Simulation summary

- SiH3(NiPr2) on the fluorinated anatase TiO2(101) surface, terminal F 5.2 nm⁻², bridging F 5.2 nm⁻², not dissociated, surface concentration 0.86E14 cm-2: r2SCAN+rVV10 (remark: the gap nearly closes, so it's sensitive to the cell and method) substrate deformation energy E_def,sub 0.17 eV, adsorbate deformation energy 0.09 eV, adsorbate-surface interaction energy E_int at the adsorbed geometry -1.09 eV, nonlocal correlation contribution to the adsorption energy (dispersion) -0.39 eV
- Hf(NMe2)4 adsorbed on fluorinated monoclinic ZrO2(001), with 7.5 bridging F per nm², coverage 0.93 per nm², intact: r2SCAN+rVV10 substrate deformation energy E_def,sub 1.26 eV, adsorbate deformation energy 2.54 eV, adsorbate-surface interaction energy E_int at the adsorbed geometry -7.09 eV, nonlocal correlation contribution to the adsorption energy (dispersion) -1.12 eV
- Cl2 adsorbed on the hydroxylated (-111) surface of monoclinic HfO2 carrying 2.3 terminal OH, 2.3 bridging OH and 2.3 H2O per nm², not dissociated, surface concentration 0.76E14 cm-2: r2SCAN+rVV10 substrate deformation energy E_def,sub 0.16 eV, adsorbate deformation energy 0.10 eV, adsorbate-surface interaction energy E_int at the adsorbed geometry -1.05 eV, nonlocal correlation contribution to the adsorption energy (dispersion) -0.26 eV, ΔZPE_ads 0.03 eV, ω_max of the adsorbate (harmonic) 389 1/cm
- NO on C-type (bixbyite) Y2O3(111) after fluorination to 3.1 bridging F per square nanometre, not dissociated, surface concentration 0.52E14 cm-2: r2SCAN+rVV10 substrate deformation energy E_def,sub 0.03 eV, adsorbate deformation energy 0.00 eV, adsorbate-surface interaction energy E_int at the adsorbed geometry -0.54 eV, nonlocal correlation contribution to the adsorption energy (dispersion) -0.14 eV, ΔZPE_ads 0.03 eV, ω_max of the adsorbate (harmonic) 1838 1/cm
- HNMe2 adsorbed on fluorinated wurtzite ZnO(0001), with 5.6 bridging F per nm², not dissociated, surface concentration 0.92E14 cm-2: r2SCAN+rVV10 (remark: the slab has an unscreened polarization field; a bond of the surface opens) substrate deformation energy E_def,sub 0.82 eV, adsorbate deformation energy 0.04 eV, adsorbate-surface interaction energy E_int at the adsorbed geometry -2.54 eV, nonlocal correlation contribution to the adsorption energy (dispersion) -0.29 eV